DFT results

At the DFT (PBEsol) level, YAl2InN4 [P2/m, monoclinic] shows a V/N of 10.8 Å^3/atom.